Formula  Method  Si-I distance in the transition state (breaking bond) [Å]  Magnitude of the transition state's imaginary frequency (rigid slab) [cm-1]  Net Bader charge on the adsorbate in the transition state [e]  Zero-point correction to the forward barrier [eV]
the reaction SiClI2* → SiClI* + I* on Si/Ti-terminated C54-TiSi2(131) (axes a < b < c)  rev-vdW-DF2  3.19  63  -0.81  -0.01